Simulation summary

| formula | case | functional | remark | result |
|---|---|---|---|---|
| one Ir atom on unsupported monolayer 1H-MoS2 with a 21.8° tilt boundary of pentagon-heptagon pairs, S-S bonded | at the top of the penetration barrier | r2SCAN+rVV10 | the path didn't fully converge | vertical distance from the sheet midplane 0.59 Å; net Bader charge of Ir 0.13 e; distance of closest approach between Ir and S atoms 2.26 Å; distance of closest approach between Ir and Mo atoms 2.65 Å; sheet distortion energy (E_dist) 2.72 eV |
| lone Mo atom on free-standing graphene with a single C vacancy, strained by +4% biaxially | at its adsorption site | r2SCAN+rVV10 | this method missed its lab check | vertical distance from the sheet midplane 1.16 Å |
| lone In atom on free-standing graphene with a V3 trivacancy | in the ground-state configuration | r2SCAN+rVV10 | - | vertical distance from the sheet midplane 0.16 Å; net Bader charge of In 1.34 e; In magnetic moment (Hirshfeld) 0.13 Bohr magnetons; total magnetisation 3 Bohr magnetons; distance of closest approach between In and C atoms 2.03 Å |
| single Mn atom on freestanding graphene with a divacancy whose 4 edge carbons each bind a single H | in the ground-state configuration | r2SCAN+rVV10 | - | vertical distance from the sheet midplane 1.81 Å; net Bader charge of Mn 0.64 e; Mn magnetic moment (Hirshfeld) 5.18 Bohr magnetons; total magnetisation 5 Bohr magnetons; distance of closest approach between Mn and C atoms 2.27 Å |
| one Li atom on free-standing graphene with a single C vacancy | where it lands | r2SCAN+rVV10 | this method missed its lab check | vertical distance from the sheet midplane 1.74 Å |
| one Cl atom on free-standing pristine monolayer 1H-WS2 | at the transition state for passing through | r2SCAN+rVV10 | - | distance d from the membrane midplane 0.00 Å; net Bader charge of chlorine -0.57 e; magnetic moment in the PAW sphere of Cl 0.02 μB; d_min(guest Cl–sheet W) 2.19 Å; maximum atomic displacement in the sheet 0.36 Å; E_def(sheet) 4.92 eV |
| one Rh adatom on free-standing monolayer h-BN with a four-atom hole (one N and its three neighbours) whose 6 rim atoms are replaced by O | at its adsorption site | r2SCAN+rVV10 | this method missed its lab check | vertical distance from the sheet midplane 1.62 Å |
| one Pd adatom on freestanding monolayer h-BN with a ring vacancy of six atoms | at its adsorption site | r2SCAN+rVV10 | this method missed its lab check | vertical distance from the sheet midplane 0.01 Å |